DFT results

Task: estimate the r²SCAN result for Cs₂Sr(N₃)₄ (space group Cmcm, No. 63).
Answer: volumetric mass density 3.18 g cm⁻³, E_compound − E_competing phases 30 meV atom⁻¹ and cohesion energy 4.25 eV/atom

Q: What does r²SCAN give for Li₂PdPtH₂ (space group Cmmm, No. 65)?
A: The volumetric mass density is 8.92 g cm⁻³, the E_compound − E_competing phases is 14 meV atom⁻¹, the cohesion energy is 3.40 eV/atom and the DOS at EF is 0.21 per eV per atom.

Task: estimate the r2SCAN+rVV10 result for LiBiSe2 (space group P4/mmm).
Answer: volumetric mass density 6.44 g cm⁻³, E_compound − E_competing phases 90 meV atom⁻¹, cohesion energy 3.13 eV/atom and DOS at EF 0.02 per eV per atom

Task: estimate the r2SCAN+rVV10 result for LiVN₂ (space group I4̄2d, No. 122).
Answer: volumetric mass density 3.21 g cm⁻³ and cohesion energy 5.06 eV/atom

Q: What does r²SCAN give for ScIr₂BeB (space group I4mm, No. 107)?
A: The volumetric mass density is 11.40 g cm⁻³, the E_compound − E_competing phases is 74 meV atom⁻¹, the cohesion energy is 6.41 eV/atom and the DOS at EF is 0.17 per eV per atom.

Task: estimate the r2SCAN+rVV10 result for TlCuThTe₂Se (space group Cmcm, No. 63).
Answer: volumetric mass density 7.77 g cm⁻³ and cohesion energy 4.41 eV/atom

Q: What does r²SCAN give for SrBeO₂ (space group Cmce, No. 64)?
A: The volumetric mass density is 4.67 g cm⁻³ and the cohesion energy is 5.80 eV/atom.

Q: What does r2SCAN+rVV10 give for Sr₃Bi₄I₂ (space group I4/mmm, No. 139)?
A: The volumetric mass density is 6.94 g cm⁻³, the E_compound − E_competing phases is 22 meV atom⁻¹ and the cohesion energy is 3.21 eV/atom.

Q: What does r2SCAN+rVV10 give for SmAgSe2 (space group P3m1)?
A: The volumetric mass density is 6.43 g cm⁻³ and the E_compound − E_competing phases is 41 meV atom⁻¹.

Task: estimate the r²SCAN result for Li4MgSb2 (space group R-3m).
Answer: volumetric mass density 3.48 g cm⁻³, E_compound − E_competing phases 49 meV atom⁻¹ and cohesion energy 2.54 eV/atom

Q: What does optB86b-vdW give for GaSnBr₃ (space group R3̄, No. 148)?
A: The volumetric mass density is 4.09 g cm⁻³ and the E_compound − E_competing phases is 37 meV atom⁻¹.

Task: estimate the GGA-PBEsol result for BaMg₂Cu₄Ge₂ (space group P4/mmm, No. 123).
Answer: volumetric mass density 6.13 g cm⁻³ and DOS at EF 0.30 per eV per atom

Task: estimate the r²SCAN result for BaIr₂P₂ (space group P3₁21, No. 152).
Answer: volumetric mass density 9.54 g cm⁻³, E_compound − E_competing phases 271 meV atom⁻¹, cohesion energy 5.35 eV/atom and DOS at EF 0.35 per eV per atom

Task: estimate the r2SCAN+D4 result for GaTeBr3Cl4 (space group P3).
Answer: volumetric mass density 2.87 g cm⁻³ and E_compound − E_competing phases 15 meV atom⁻¹

Q: What does r²SCAN give for La₂C₂I (space group C2/c, No. 15)?
A: The volumetric mass density is 5.88 g cm⁻³, the cohesion energy is 5.78 eV/atom and the DOS at EF is 0.36 per eV per atom.

Q: What does r²SCAN give for NbNiSn (space group P63/mmc)?
A: The volumetric mass density is 9.18 g cm⁻³, the cohesion energy is 4.95 eV/atom and the DOS at EF is 0.683 per eV per atom.